Computed values

1T-platinum disulfide / r²SCAN+D3(BJ) / calculated smallest direct gap: 1.041 eV
post-aragonite calcium carbonate, at a pressure of 4 GPa / AM05 / calculated smallest direct gap: 4.413 eV
YZrTaO6 [P-31c] / HSE / calculated smallest direct gap: 5.687 eV
AlNa2F5 [#71] / HSE / calculated smallest direct gap: 8.824 eV
ordered CuIn0.5Ga0.5S2 [#121], at a pressure of 6 GPa / HSEsol / calculated smallest direct gap: 1.627 eV
ordered Sn0.5Ge0.5S0.5Se1.5 [#156], +2.4% biaxial strain parallel to (0001), zero out-of-plane strain / HSE06+D3 / calculated smallest direct gap: 1.065 eV / energy relative to the unstrained cell: 12.40 meV/atom / mean in-plane stress, positive in tension: 3.289 GPa
Na5NpO6 [C2/m], +2.25% biaxial strain in the (100) plane, other dimensions held / PBEsol+D3(BJ)+SOC / calculated smallest direct gap: 1.083 eV
TiHfYKO6 [#216], at a pressure of 8 GPa / vdW-DF / calculated smallest direct gap: 2.370 eV